DFT results

At the hybrid DFT (HSE06) level, a Cl–Ta defect pair (ClO–TaZr) in monoclinic ZrO2 (space group P2_1/c) (charge +1, spin 1/2, on the O site with 3 Zr at a mean 2.09 Å, about C1 symmetry, nucleus: Zr with 7 O at 2.04 to 2.32 Å, 4.0 Å from the atom with the most spin) (remark: hardly checked against measurements for such a metal; the isotropic part is numerically unsure by about 3 MHz; the isotropic part lacks core polarization) shows an isotropic ⁹¹Zr hyperfine coupling a of 4.04 MHz.
According to DD-PBE0 on HSE06 geometries, a Ti–Zr defect pair (TiHf–ZrHf) in monoclinic HfO2 (space group P2_1/c) (charge -2, spin 1, about C1 symmetry, nucleus: Zr with 7 O at 1.96 to 2.31 Å, part of the defect, 3.91 Å from the atom with the most spin) (remark: hardly checked against measurements for such a metal; the isotropic part is numerically unsure by about 3 MHz; the isotropic part lacks core polarization) has an isotropic ⁹¹Zr hyperfine coupling a of 1.78 MHz.
According to hybrid DFT (HSE06), a F–Sc defect pair (FO–ScHf) in HfZrO4 (space group Pc) (polar orthorhombic phase, Hf and Zr in alternate (001) planes, charge -1, spin 1/2, on the O site with 2 Hf and 1 Zr at a mean 2.11 Å, about C1 symmetry, nucleus: Zr with 6 O at 2.08 to 2.27 Å and 1 F at 2.34 Å, with the most spin) (remark: hardly checked against measurements for such a metal; much of the isotropic part may be the PAW potential's error; the isotropic part is numerically unsure by about 3 MHz; the orbital term is left out, and may be large; the isotropic part lacks core polarization) has an isotropic ⁹¹Zr hyperfine coupling a of 63.2 MHz.
At the hybrid DFT (HSE06) level, a Be–Zr defect pair (BeAl–ZrAl) in wurtzite AlN (charge +1, spin 1/2, about C1 symmetry, nucleus: Zr with 5 N at 2.02 to 2.90 Å, part of the defect, 3.79 Å from the atom with the most spin) (remark: the isotropic part is numerically unsure by about 3 MHz; the isotropic part lacks core polarization) shows an isotropic ⁹¹Zr hyperfine coupling a of 0.30 MHz.
At the PBEsol on HSE06 geometries level, a Ca–Zr defect pair (CaY–ZrY) in cubic Y2O3 (charge +1, spin 1/2, on the Y site with 6 O at a mean 2.28 Å and the Y site with 6 O at a mean 2.28 Å, about C1 symmetry, nucleus: Zr with 6 O at 2.07 to 2.22 Å, part of the defect, 5.59 Å from the atom with the most spin) (remark: the isotropic part is numerically unsure by about 3 MHz; the isotropic part lacks core polarization) shows an isotropic ⁹¹Zr hyperfine coupling a of 0.06 MHz.
At the r2SCAN on HSE06 geometries level, a La–La defect pair (LaZr–LaZr) in ZrSiO4 (space group I4_1/amd) (charge +2, spin 2, about C2 symmetry, nucleus: Zr with 8 O at 2.05 to 2.30 Å, 2.11 Å from the atom with the most spin, mean of 2 alike) (remark: the defect's images may have set the spin's place; the isotropic part is numerically unsure by about 3 MHz; the isotropic part lacks core polarization; in a test radical the isotropic part was over 25% off the all-electron value) shows an isotropic ⁹¹Zr hyperfine coupling a of 2.89 MHz.
At the DD-PBE0 on HSE06 geometries level, a Zn–Zr defect pair (ZnIn–ZrIn) in c-In2O3 (charge +1, spin 1/2, on the In site with 6 O at a mean 2.19 Å and the In site with 6 O at a mean 2.19 Å, about C1 symmetry, nucleus: Zr with 6 O at 2.06 to 2.19 Å, part of the defect, 6.17 Å from the atom with the most spin) (remark: the isotropic part is numerically unsure by about 3 MHz; the isotropic part lacks core polarization) shows an isotropic ⁹¹Zr hyperfine coupling a of 0.09 MHz.